Simulation summary

SiO2 (amorphous, 4.1 surface OH per nm²), surface O atom (bonded to N of the adsorbate; 0.3 Å above the adsorbate-free surface's top heavy atom) beside reacted NF3 (split into FNO (with O from the slab, with no bond to the surface) and 2 × F (on Si)), adsorbed at a surface density of 0.69 × 10¹⁴ per cm² / r2SCAN on r2SCAN+rVV10 geometries (remark: one small patch, and a learned potential made the glass; the surface is metastable, as it has a lower form; other products may be lower; less sure, as electrons probably drifted into a level that the hole pulls down) / Bader charge of O (with the core hole, counting its charge): -0.44 e